rutile TiO2 (P42/mnm), Al on Ti's site, charge +1, spin 1, about Cs symmetry, nucleus: Ti with 6 O at 1.83 to 2.15 Å, 2.15 Å from the atom with the most spin
functional: r2SCAN on HSE06 geometries
⁴⁷Ti quadrupolar coupling constant: 20.3 MHz
∫(ρ↑ − ρ↓) dV over the atom's Voronoi cell: -0.035 electrons